First-principles data

rhombohedral LaAlO3, Ni replacing Al (Ni_Al), total magnetization (μB): 0 for q = +1, 1 for q = 0 by hybrid DFT (HSE06) (remark: from an extrapolated curve; such barriers missed their lab check, and real ones can be far lower) → classical capture barrier from the configuration-coordinate curves (electron capture at charge +1) 2.02 eV
cubic Y2O3 (Ia-3, #206), H in an interstitial position (H_i), total magnetization (μB): 0 for q = +1, 1 for q = 0 by DFT (r2SCAN) (remark: one charge is never the lowest (negative U); the host also self-traps holes; such barriers missed their lab check, and real ones can be far lower) → classical capture barrier from the configuration-coordinate curves (hole capture at charge 0) 1.98 eV
anatase TiO2 (I41/amd), Zn on Ti's site, net spin 1 μB at charge +1 and 0 μB at charge 0 by HISS (remark: the same atoms are lower as another defect; such barriers missed their lab check, and real ones can be far lower) → classical capture barrier from the configuration-coordinate curves (electron capture at charge +1) 0.28 eV, Marcus capture barrier (electron capture at charge +1) 0.26 eV
cubic GaAs, Ru in an interstitial position (Ru_i), total magnetization (μB): 1 for q = +1, 2 for q = 0 by DFT (r2SCAN) (remark: the carrier changes its orbital on the way; from an extrapolated curve; such barriers missed their lab check, and real ones can be far lower) → classical capture barrier from the configuration-coordinate curves (hole capture at charge 0) 0.08 eV
Si2N2O (Cmc21, #36), Co replacing Si (Co_Si), total magnetization (μB): 6 for q = +1, 5 for q = 0 by hybrid DFT (HSE06) (remark: such barriers missed their lab check, and real ones can be far lower) → classical capture barrier from the configuration-coordinate curves (hole capture at charge 0) 0.11 eV
zinc-blende InP (F-43m), Re on In's site, net spin 2 μB at charge +2 and 1 μB at charge +1 by HISS (remark: such barriers missed their lab check, and real ones can be far lower) → classical capture barrier from the configuration-coordinate curves (hole capture at charge +1) 0.05 eV, Marcus capture barrier (hole capture at charge +1) 0.05 eV
zircon (ZrSiO4), N replacing O (N_O), M_tot = 1 μ_B at q = +2, M_tot = 0 μ_B at q = +1, metastable state at q = +1 by HISS (remark: one charge is never the lowest (negative U); the same atoms are lower as another defect; such barriers missed their lab check, and real ones can be far lower) → classical capture barrier from the configuration-coordinate curves (hole capture at charge +1) 0.12 eV, Marcus capture barrier (hole capture at charge +1) 0.10 eV
β-Ga2O3 (C2/m), N on O's site next to a vacancy of Ga, on the Ga site with 4 O neighbours at a mean 1.84 Å and the O site with 3 Ga neighbours at a mean 1.87 Å, net spin 1 μB at charge +1 and 2 μB at charge 0, in a metastable form at charge +1 by DD-r2SCAN (remark: it has rearranged away from the named sites; the same atoms are lower as another defect; one charge is never the lowest (negative U); one vibration describes it poorly; from an extrapolated curve; such barriers missed their lab check, and real ones can be far lower) → classical capture barrier from the configuration-coordinate curves (electron capture at charge +1) 0.71 eV
4H-SiC (P63mc), Al on C's site, on the hexagonal site of C, net spin 2 μB at charge +1 and 1 μB at charge 0 by hybrid DFT (HSE06) (remark: the same atoms are lower as another defect; the spin is unsure; from an extrapolated curve; such barriers missed their lab check, and real ones can be far lower) → classical capture barrier from the configuration-coordinate curves (electron capture at charge +1) 1.44 eV, classical capture barrier from the configuration-coordinate curves (hole capture at charge 0) 0.68 eV
m-ZrO2, Pt replacing Zr (Pt_Zr), total magnetization (μB): 0 for q = 0, 1 for q = -1 by HISS (remark: one charge is never the lowest (negative U); the host also self-traps holes; such barriers missed their lab check, and real ones can be far lower) → classical capture barrier from the configuration-coordinate curves (hole capture at charge -1) 0.83 eV, Marcus capture barrier (hole capture at charge -1) 0.74 eV
zinc-blende CdTe (F-43m, #216), Cu replacing Cd (Cu_Cd), total magnetization (μB): 1 for q = 0, 0 for q = -1 by hybrid DFT (HSE06) (remark: from an extrapolated curve; such barriers missed their lab check, and real ones can be far lower) → classical capture barrier from the configuration-coordinate curves (hole capture at charge -1) 0.05 eV, Marcus capture barrier (hole capture at charge -1) 0.03 eV
α-Al2O3 (R-3c), C on Al's site, net spin 1 μB at charge -2 and 2 μB at charge -3 by hybrid DFT (HSE06) (remark: one charge is never the lowest (negative U); the spin is unsure; such barriers missed their lab check, and real ones can be far lower) → classical capture barrier from the configuration-coordinate curves (electron capture at charge -2) 0.02 eV, Marcus capture barrier (electron capture at charge -2) 0.03 eV
baddeleyite-type HfO2, Sn replacing Hf neighboring C replacing O (Sn_Hf–C_O), 3-coordinate O site, mean O–Hf bond length 2.08 Å, spin-only moments 1 μB (charge +1) and 2 μB (charge 0) by HISS (remark: one charge is never the lowest (negative U); the spin is unsure; one vibration describes it poorly; from an extrapolated curve; such barriers missed their lab check, and real ones can be far lower) → classical capture barrier from the configuration-coordinate curves (electron capture at charge +1) 0.45 eV, Marcus capture barrier (electron capture at charge +1) 0.03 eV
hexagonal La2O3 (P-3m1, #164), C replacing O (C_O), total magnetization (μB): 2 for q = 0, 1 for q = -1 by DD-r2SCAN (remark: such barriers missed their lab check, and real ones can be far lower) → classical capture barrier from the configuration-coordinate curves (electron capture at charge 0) 0.96 eV, Marcus capture barrier (electron capture at charge 0) 0.97 eV
ordered Hf0.5Zr0.5O2 (Pc, #7), Au replacing Hf (Au_Hf), total magnetization (μB): 0 for q = -1, 1 for q = -2 by hybrid DFT (HSE06) (remark: the host also self-traps holes; such barriers missed their lab check, and real ones can be far lower) → classical capture barrier from the configuration-coordinate curves (hole capture at charge -2) 0.77 eV, Marcus capture barrier (hole capture at charge -2) 0.54 eV
B4 ZnO, Ru replacing Zn (Ru_Zn), total magnetization (μB): 1 for q = +3, 0 for q = +2 by DFT (r2SCAN) (remark: one charge would lose its carrier to a band; such barriers missed their lab check, and real ones can be far lower) → classical capture barrier from the configuration-coordinate curves (hole capture at charge +2) 0.36 eV